Compound & Space group & Functional & Theoretical smallest direct gap [eV] \\
\hline
tetragonal TiGeO$_4$ & P$\bar{4}$m2 & HSEsol & 3.561 \\